With r²SCAN ΔSCF, we obtain for the Se–S complex (Se_Si–S_Si) in silicon-I (charge +2, atom: Se with 3 Si at 2.40 to 2.41 Å, part of the defect) (remark: such values missed their lab check, which had only other elements; one k-point can split like atoms by about 0.3 eV) an initial-state component of the Se 3d XPS chemical shift, referenced to selenium substituting for silicon in the 0 charge state of 0.22 eV.